{"compound": "strontium tetrafluoroborate", "space_group": "C2/m, monoclinic", "method": "DFT-r2SCAN", "energy offset between the first and second valence bands [eV]": 0.01}
{"compound": "PbTeO4", "space_group": "C2/c", "method": "DFT-r2SCAN", "energy offset between the first and second valence bands [eV]": 0.29}